According to PBEsol, S4SbSc3Te2 (Cm, #8) has a formation energy of -1.11 eV atom⁻¹.
According to SCAN+rVV10, Mo2SSe3 (Pmn21, #31) (remark: doubtful: it includes the strain energy of another functional's geometry) has a formation energy of -0.66 eV atom⁻¹.
According to SevenNet-l3i5 (machine-learned potential), LaRuSi2 (Cmcm, #63) has a formation energy of -0.83 eV atom⁻¹.
According to BEEF-vdW, AuCd4Pt3 (P4/mmm, #123) has a formation energy of -0.28 eV atom⁻¹.